Simulation summary

[DFT-r2SCAN] TiSn2O6 [P4_2/mnm, tetragonal]: self-trapped hole (STH) binding energy = 0.31 eV, separation between the STH level and the top of the valence band = 1.42 eV